First-principles data

Task: estimate the PBEsol+U result for TiZrPb2O6 (Amm2, orthorhombic).
Answer: hole effective mass (harmonic mean over directions) 0.553 m0

Q: What does DFT (PBEsol) give for Sn3Ta3C4Ge2 (P3m1)?
A: The calculated electronic band gap is 0.00 eV.

Q: What does DFT (PBE) give for Ge3C (P3m1, trigonal)?
A: The bulk modulus K is 85 GPa.

Task: estimate the DFT-LDA result for LaB6 (Pm-3m, cubic) (at 4 GPa).
Answer: min. optical phonon freq. at Γ (imag. as negative) 198.9 1/cm